Simulation summary

monoclinic germanium monophosphide (C2/m), at the r2SCAN+rVV10 geometry by RPA => E_coh 3.63 eV atom⁻¹